A surface Ir atom (bonded to 9 Ir, and to Cl and W of the adsorbate; 0.1 Å above the adsorbate-free surface's top heavy atom) beside the adsorbed product of the step WCl5 → WCl4* + Cl* on Ir(111) (clean surface) (coverage 0.98 per nm²) was studied in r²SCAN+rVV10 (remark: the product may have lower forms), where its shortest Ir–Ir bond length equals 2.65 Å, its length of the longest iridium–iridium bond equals 2.82 Å, its Ir–Cl(ads) bond length equals 2.45 Å and its Ir–W(ads) bond length equals 2.77 Å.